Calculated properties

According to PBE, cubic K2NaMoF6 (space group #225) has a magnetic moment per atom of 0.00 μB per atom.
According to rev-vdW-DF2, Tl2BiSbTe4 (space group R-3m) has a magnetic moment per atom of 0.00 μB per atom.
At the r2SCAN level, durangite (NaAl(AsO4)F) shows a magnetic moment per atom of 0.00 μB per atom.
At the HSE06 level, orthorhombic Rb2AuTl (space group #63) shows a magnetic moment per atom of 0.00 μB per atom.
According to r²SCAN+rVV10, Pt2BeI (space group P4/nmm) has a magnetic moment per atom of 0.00 μB per atom.
According to r2SCAN, tetragonal Na2CuTaSe4 (space group #111) has a magnetic moment per atom of 0.00 μB per atom.
According to r2SCAN, orthorhombic Ti4Ni2As3 (space group #38) has a magnetic moment per atom of 0.00 μB per atom.
According to r2SCAN, cubic Cs2KCoF6 (space group #225) has a magnetic moment per atom of 0.00 μB per atom.